At the HSE06 hybrid DFT level, the complex formed by Mg substituting for Ga and a missing N atom in hexagonal GaN (charge +1, spin 1/2, about Cs symmetry, nucleus: Ga with 4 N at 1.93 to 1.98 Å, 3.06 Å from the atom with the most spin, mean of 2 alike, the higher in isotropic coupling's size of 2 such) (remark: this charge is never the stable one) shows a ⁶⁹Ga quadrupole coupling constant of 12.0 MHz, an EFG asymmetry parameter η of 0.50, a Voronoi atomic spin population ρ of 0.004 electrons, a s contribution to the site's PAW-sphere spin magnetisation of 0.002 electrons, a p-orbital spin population in the atom's PAW sphere of 0.002 electrons and a d contribution to the site's PAW-sphere spin magnetisation of 0.001 electrons.